| formula | symmetry | case | theory | remark | result |
|---|---|---|---|---|---|
| Fe3Pb | P63/mmc, No. 194 | - | PBEsol | - | density of states within about 0.2 eV of the Fermi level 0.583 states/eV per atom; spin polarisation near the Fermi level 16.50 %; largest spin moment on one atom 2.368 μB |
| BaSiZn3 | P4/nmm, No. 129 | - | PBEsol | - | density of states within about 0.2 eV of the Fermi level 0.506 states/eV per atom; shear modulus (Hill average) 35.01 GPa; Young's modulus (Hill average) 87.10 GPa; elastic constant C11 96.88 GPa; elastic constant C12 35.59 GPa; elastic constant C13 42.78 GPa |
| AlCuIrNb | P42/mmc, No. 131 | - | PBEsol | - | density of states within about 0.2 eV of the Fermi level 0.548 states/eV per atom |
| NiS2 | P-3m1 | - | rev-vdW-DF2 | - | density of states within about 0.2 eV of the Fermi level 0.464 states/eV per atom; mean Fermi velocity 4.297 10⁵ m/s; shear modulus (Hill average) 34.85 GPa; Young's modulus (Hill average) 89.34 GPa; elastic constant C11 201.5 GPa; elastic constant C12 65.61 GPa |
| Cr3Pd | Pm-3n, No. 223 | on the lattice of V3Pd | PBEsol | doubtful | density of states within about 0.2 eV of the Fermi level 1.659 states/eV per atom |
| HfNi2Si2 | I4/mmm, No. 139 | +0.5% uniaxial strain along [110] | r2SCAN | - | density of states within about 0.2 eV of the Fermi level 0.482 states/eV per atom; energy relative to the unstrained cell 0.161 meV/atom; uniaxial stress, positive in tension 0.988 GPa |
| La2SiZn | P4/mmm, No. 123 | - | LDA | doubtful | density of states within about 0.2 eV of the Fermi level 0.580 states/eV per atom |
| Pt3Zr | Pm-3m, No. 221 | on the lattice of LaPt3 | AM05 | - | density of states within about 0.2 eV of the Fermi level 0.304 states/eV per atom; mean Fermi velocity 2.548 10⁵ m/s |